Calculated properties

formula	space group	system	theory	average outward displacement of the defect's nearest neighbors [Å]	maximum atomic displacement in the host lattice [Å]
tetragonal Al2Rh2Ca	P4/nmm, tetragonal	neutral Vac_Rh (5-fold site), simulation box of 30 atoms	r2SCAN	0.009	0.086
monoclinic HgCd4Te5	Cm, monoclinic	neutral Hg_Te (site 5 of 5), simulation box of 30 atoms	r2SCAN	0.051	0.329
orthorhombic Ag3Pd13	Amm2, orthorhombic	neutral Vac_Pd (site 4 of 7), simulation box of 32 atoms	r2SCAN	-0.040	0.079
monoclinic AlInI4	P2_1/m, monoclinic	neutral Vac_I (site 4 of 6), simulation box of 24 atoms	r2SCAN+rVV10	-0.189	0.255
monoclinic Hg2CdS3	Cm, monoclinic	neutral Hg_Cd, simulation box of 30 atoms	PBEsol	0.018	0.018
trigonal Mo2W2STe7	P3m1, trigonal	neutral Vac_Te (site 6 of 7), simulation box of 36 atoms	r2SCAN+rVV10	0.482	1.753
tetragonal Sn2Ir2Ba	I4/mmm, tetragonal	neutral Vac_Sn, simulation box of 25 atoms	r2SCAN	-0.352	0.369
tetragonal Sn3GaPt12	P4/mmm, tetragonal	neutral Ga_Sn (site 2 of 2), simulation box of 32 atoms	r2SCAN	-0.035	0.073
monoclinic Ni8Zr3Mg	Cm, monoclinic	neutral Mg_Zr (next to 1 Mg, 12 Ni and 3 Zr), simulation box of 36 atoms	r2SCAN	-0.014	0.126
IrPdZnSn	I-4m2	neutral Zn-on-Ir antisite, 32-atom cell	r2SCAN	-0.003	0.140
orthorhombic ReMo2NbS8	Imm2, orthorhombic	neutral Vac_S (site 4 of 4), simulation box of 24 atoms	r2SCAN+D3(BJ)	-0.024	0.050
Tl2VF6	Fm-3m	neutral V vacancy, 36-atom cell	r2SCAN	0.338	0.616